First-principles data

When the point defect Y_Hf in monoclinic HfO2 (P21/c) (charge 0, spin 1/2, about C1 symmetry, nucleus: O with 2 Hf at 2.14 to 2.16 Å and 1 Y at 2.37 Å, with the most spin) is calculated with r²SCAN on HSE06 geometries (remark: a lower, rearranged state exists; in a test radical the isotropic part was over 25% off the all-electron value), the isotropic hyperfine parameter a for ¹⁷O is -75.9 MHz and the anisotropic ¹⁷O hyperfine coupling constant b (A∥ = a + 2b) is -96.8 MHz.
When the point defect Cl_Se in 2H-WSe2 is calculated with r²SCAN+rVV10 (remark: this charge state isn't settled), the shortest Cl–W separation, defect charge 0 is 2.50 Å and the chlorine displacement from the lattice site in the 0 charge state is 0.08 Å.
We ran LAK on r²SCAN geometries on a Ga atom (bonded to 4 O; 3.76 Å from the defect) at an O vacancy holding one H (charge +1; as H on metal; the missing O was bonded to 2 In, 1 Ga and 1 Zn; nearest metals In at 2.1 Å, Zn at 2.2 Å, Ga at 2.2 Å, In at 2.8 Å and Ga at 3.3 Å) in amorphous phase of InGaZnO4 (3 K/ps quench) (remark: such values missed their lab check; a learned potential made the glass; includes a lasting rearrangement of the glass) and found that its ⁷¹Ga NMR quadrupolar coupling parameter C_Q is -15.4 MHz.
We ran PBEsol Born charges on the cell's unreacted O-H bonds (3, held in place) around the step O-H* + HfBr4 → O-HfBr3* + HBr on α-cristobalite SiO2(101) with 4.9 single silanols per nm² (1.6 nm² cell) (remark: not checked against measurements; the product may have lower forms; rough, from few k-points) and found that its sum of the infrared intensities of their stretching vibrations after the step, for light polarized along the surface normal is 30 km/mol.
When the reaction TiCl4* + SiI3* → TiCl3* + SiClI3* on Si-terminated TiSi(210) (axes b < c < a) is calculated with RPBE//rev-vdW-DF2 (remark: this method puts whole depositions too far uphill; an adsorbate has partly split), the reaction energy with each species adsorbed separately is 0.23 eV.
When an O atom (bonded to 1 Ga and 3 Zn at 1.92 to 2.04 Å) in amorphous In-Ga-Zn oxide (In:Ga:Zn = 1:3:6) (defect-free, quenched sample 1) is calculated with r2SCAN meta-GGA (remark: such values missed their lab check; a learned potential made the glass), the oxygen-17 quadrupolar coupling C_Q is -2.56 MHz and the ηQ is 0.54.
When a free-standing β-Ga2O3 (-201) slab (C2/m phase) with 6 cation layers (planes indexed in a 12.2 × 3.0 × 5.8 Å lattice, (2×1) surface mesh, loading of 1 NH3/45 Å² on each face) is calculated with LDA on r²SCAN+rVV10 geometries (remark: not checked against measurements), the surface energy σ (mean of both faces, relative to the crystal and free NH3 at 0 K) is 0.6 J/m2, the energy relative to the bulk β (C2/m) phase and free NH3 at 0 K is 140.4 meV per cation and the average adsorption energy E_ads per NH3 molecule, referenced to the clean slab (negative if favourable) is -1.323 eV.
When gaseous InO2⁺ (cation of: indium dioxide) is calculated with ωB97M-V//ωB97X-D3(BJ) (remark: a ground state's spin is unsure; spin-contaminated), the ground-state spin multiplicity (2S + 1) is 1.
We ran DFT-LDA on B3-type Al0.67Sc0.33N with In at 4.17% cation-site occupancy (zero stress, one Al30Sc16In2N48 special quasirandom structure (SQS)) (remark: the same calculation in HSE06 missed its lab check) and found that its calculated energy gap (counting any defect levels) is 2.8 eV.
When an In atom (bonded to 5 O and 1 H; to 6 O without the defect; 1.99 Å from the defect) at an O vacancy holding one H (charge +1; as H on metal; the missing O was bonded to 2 In, 1 Ga and 1 Zn; nearest metals In at 2.0 Å, In at 2.2 Å, Ga at 2.3 Å, Zn at 2.9 Å and Ga at 3.3 Å) in a-In–Ga–Zn–O with cation ratio In:Ga:Zn = 3:1:2 is calculated with LAK on r²SCAN geometries (remark: such values missed their lab check, which had only other elements; a learned potential made the glass; the sign means little, as η is near 1), the ¹¹⁵In quadrupolar coupling constant C_Q is 137 MHz.
We ran r²SCAN+rVV10 on a surface Ru atom (bonded to 9 Ru, and to Cl and Al of the adsorbate; level with the adsorbate-free surface's top heavy atom) beside reacted AlMeCl2 (split into CH3AlCl (on Ru) and Cl (on Ru)) on bare (0001)-oriented ruthenium surface (areal coverage of 0.99 per square nanometer) (remark: other products may be lower) and found that its shortest Ru–Ru bond length is 2.59 Å, its Ru-Ru bond length (max) is 2.76 Å, its Ru–Cl(ads) bond length is 2.47 Å and its Ru–Al(ads) bond length is 2.88 Å.
When cleavage of hydrogen from surface-bound HN(CH3)2, with N(CH3)2 and H both staying adsorbed, on RuAl(100) terminated by aluminum is calculated with r²SCAN+rVV10//rev-vdW-DF2 (remark: the same calculation in rev-vdW-DF2 missed its lab check), the reaction barrier measured from the adsorbed reactant is 1.07 eV and the transition-state energy referenced to the vapour-phase reactant is -0.15 eV.